NaGaO2 (Pna21), interstitial H
functional: r2SCAN with HSE06 band edges
(-/+) defect level above the top of the valence band: 4.10 eV
(-/+) defect level below the bottom of the conduction band: 0.55 eV

MoS₄Se₂W₂ (P6̄m2), point defect Mn_W
functional: r2SCAN+rVV10 with HSE06 band edges
number of unpaired electrons in the +1 charge state: 0.00
number of unpaired electrons in the 0 charge state: 1
number of unpaired electrons in the -1 charge state: 2

Cs3NaPb4 (Cmcm), (010) surface, ending in Cs over 2 Pb
functional: r²SCAN
perpendicular relaxation of the outermost cesium atoms away from the slab's central plane: -0.23 angstrom

olivine-type CaGaO₄Y(100) (Pnma), O-terminated, with 2 Ca beneath and, on the other side, GaO-terminated, with 2 O beneath
functional: r²SCAN
average surface energy: 1.47 J m-2
height of occupied surface states above the valence-band maximum (VBM): 0.56 eV
energy of the lowest unoccupied surface state below the CBM: 0.34 eV
average of the principal surface stresses (mean of both faces, tension positive): -0.1 N/m